Calculated properties

surface oxygen on a monolayer Pt film on Ru(0001) after 1 × 10⁻⁶ Torr·s of O2 at 700 K | kinetic Monte Carlo on the mean of r2SCAN and BEEF-vdW | O coverage: 0.00 ML